Computed values

## MoClBr3⁻ + Cl dissociation channel of isolated MoCl2Br3⁻
ωB97M-V//ωB97X-D3(BJ) results
remark: not checked against measurements
dissociation energy at 0 K: 3.09 eV